Calculated properties

niobium disilicide in P6222, Ni solute, rich limits set by the pure elements or spontaneous vacancies, ignoring other compounds
functional: RPBE on r²SCAN geometries
remark: not checked against measurements
equilibrium activation energy of diffusion as an interstitial, from its most stable site (Nb-rich): 2.94 eV
equilibrium activation energy of diffusion as an interstitial, from its most stable site (Si-rich): 2.31 eV

zirconium diboride in P6/mmm, Ir solute, rich limits set by the pure elements or spontaneous vacancies, ignoring other compounds
functional: PBEsol on r²SCAN geometries
remark: not checked against measurements; may not be converged with the cell's size; this route is in doubt
equilibrium activation energy of diffusion as an interstitial, from its most stable site (Zr-rich): 8.56 eV
equilibrium activation energy of diffusion as an interstitial, from its most stable site (B-rich): 9.41 eV

tantalum hemicarbide in P-3m1, Na solute, rich limits set by the pure elements or spontaneous vacancies, ignoring other compounds
functional: RPBE on r²SCAN geometries
remark: not checked against measurements
equilibrium activation energy of diffusion as an interstitial, from its most stable site (Ta-rich): 5.70 eV
equilibrium activation energy of diffusion as an interstitial, from its most stable site (C-rich): 6.70 eV

Nb4N3 in I4/mmm, Ir solute, rich limits set by the pure elements or spontaneous vacancies, ignoring other compounds
functional: DFT-r2SCAN
remark: not checked against measurements
equilibrium activation energy of diffusion as an interstitial, from its most stable site (Nb-rich): 4.90 eV
equilibrium activation energy of diffusion as an interstitial, from its most stable site (N-rich): 6.53 eV